Formula; Symmetry; Functional; Result
V2TaMnO8; Cmmm; r²SCAN+U; "effective valence band density of states (300 K) 1.1e+20 cm^-3; ΔE to next VB (same spin) 0.29 eV; absolute energy difference between the majority- and minority-spin VBMs 1.02 eV"
OsRuTe4; P2/m; r²SCAN; "⟨q_Bader⟩(Ru) -0.06 e; ⟨q_Bader⟩(Os) -0.18 e; ⟨q_Bader⟩(Te) 0.06 e"
IrTiO4; Cmmm; r²SCAN; "dNN(Ir–O) 1.97 Å; dNN(Ti–O) 1.97 Å"
CrCu6O8; Pm-3; r²SCAN+U; "elastic tensor component C11 339 GPa; elastic tensor component C12 85.4 GPa; elastic tensor component C44 17.0 GPa"